Formula & Symmetry & System & Theory & Work function φ [eV] \\
\hline
HfZr2C3 & P-3m1 & (10-12) surface plane & r²SCAN+rVV10 & 4.15 \\
CeRuRh & Imma & (112) surface & r²SCAN & 3.48 \\
La3Pd4Ga7 & C2/m & (001) surface & r²SCAN & 3.78 \\
AgSn2Se3 & C2/m & (11-2) surface plane & r²SCAN+rVV10 & 4.70 \\
ScWB4 & Immm & (102) surface plane & r²SCAN & 4.13 \\
Ti3Pd7 & C2/m & (110) surface plane & r²SCAN & 4.48 \\
MoSi2-type Zr2Pd & - & (103) surface plane & r²SCAN+rVV10 & 3.94 \\
ZrTaCo4 & F-43m & (100) surface plane & r²SCAN & 4.37 \\
MgPtAl2 & Cmcm & (010) surface plane & r²SCAN & 3.34 \\
YIrCu & Imma & (110) surface plane & r²SCAN+rVV10 & 3.49 \\
HfGe2 & Cmcm & (010) surface plane & r²SCAN+rVV10 & 4.35 \\
EuGe2-type CaSi2 & P-3m1 & (10-11) surface plane & r²SCAN+rVV10 & 3.64 \\
B1 YP & - & (100) surface plane & r²SCAN+rVV10 & 4.11 \\
Sc2GeS & I4_1/amd & (100) surface plane & r²SCAN+rVV10 & 4.07 \\
HfVAs & I4/mmm & (001) surface plane & r²SCAN & 2.81 \\
Ta4NbW4 & I4/mmm & (211) surface plane & r²SCAN & 4.33 \\
antiperovskite Nd3TlN & - & (210) surface plane & r²SCAN & 2.83 \\
Sc2OsCd & Fm-3m & (110) surface & r²SCAN & 3.96 \\
LuNiGa2 & Cmcm & (112) surface plane, no spin & r²SCAN & 4.12 \\
FeCo5Al4 & P4/mmm & (110) surface plane & r²SCAN & 4.92 \\
Ti4Mo2Si5 & Ibam & (031) surface plane & r²SCAN & 4.00 \\
B2 ZrOs & - & (100) surface plane & r²SCAN & 3.39 \\
VBe4 & I4/mmm & (213) surface plane & r²SCAN & 4.37 \\
Al7Ti8NbN16 & P-1 & (01-3) surface & r²SCAN & 2.64 \\
HfBeBi & P4/nmm & (001) surface plane & r²SCAN+rVV10 & 4.16 \\
Th2NiP2 & P6_3/mmc & (10-10) surface plane, no spin & r²SCAN & 3.49 \\
Ti3Ta2MoB4 & Amm2 & (010) surface plane & r²SCAN & 3.70 \\
TbMo2Al4 & I4/mmm & (101) surface plane & r²SCAN & 3.20 \\
AgIn2 & Fm-3m & (310) surface plane & r²SCAN & 4.08 \\
VMnGa5 & Cmmm & (120) surface plane & r²SCAN & 4.38 \\
hexagonal Ni3N & - & (11-21) surface plane, no spin & r²SCAN & 5.12 \\
SrCu9Si2 & I4_1/amd & (110) surface plane & r²SCAN & 3.56 \\